Calculated properties

r2SCAN+D3(BJ) run on ordered As2Se0.5S0.5 (space group Pc, no. 7), at 1 GPa finished: calculated band gap = 0.0 eV
PBE run on Ca2Sr2Sb2O (space group Imm2, no. 44) finished: hole mass (harmonic mean over directions) = 0.260 m_e
PBEsol run on HfTaTi2O8 (hafnium tantalum titanium oxide) (space group Pmmm, no. 47), biaxially strained by +0.5% in the (001) plane finished: density of states within about 0.4 eV of the Fermi level = 0.441 states/eV per atom, spin polarisation near the Fermi level = 27.14 %, largest spin moment on one atom = 0.363 μB, energy relative to the unstrained cell = 0.876 meV/atom, mean in-plane stress, positive in tension = 2.808 GPa
PBEsol run on ordered Ga0.5Al0.5 (space group R-3m, no. 166), biaxially strained by -3% in the (10-10) plane finished: calculated band gap = 0.0 eV
PBE run on intermetallic PdAuSn8 (space group C222, no. 21), biaxially strained by +1% in the (001) plane (remark: doubtful) finished: energy relative to the unstrained cell = 1.129 meV/atom
PBE run on FeNbO4 (iron niobium oxide) (space group I-4m2, no. 119) (remark: not the ground state) finished: formation energy = -2.0 eV per atom
PET-OMat-S (machine-learned potential) run on ScIn2GaO6 (space group P-6m2), at 6 GPa finished: volume = 12 Å³ per atom
PET-OMAD-S (machine-learned potential) run on ordered Si0.5Ge0.5C7 (space group Imm2, no. 44), biaxially strained by +3% in the (001) plane finished: volume = 7 Å³ per atom
GFN1-xTB (tight binding) run on In4PAs3 (space group R3m) finished: bulk modulus = 56 GPa
PBEsol run on zinc-blende BiGa (space group F-43m, no. 216) finished: Poisson's ratio (Hill average) = 0.285, longitudinal speed of sound in a polycrystal = 3.093 km/s, transverse speed of sound in a polycrystal = 1.695 km/s, elastic Debye temperature = 177.7 K
PBE run on Ta2O4S (space group C2/m, no. 12), at 6 GPa finished: calculated band gap = 0.0 eV
PBEsol run on MgZn5O6 (magnesium zinc oxide) (space group P3m1, no. 156) finished: volume = 12 Å³ per atom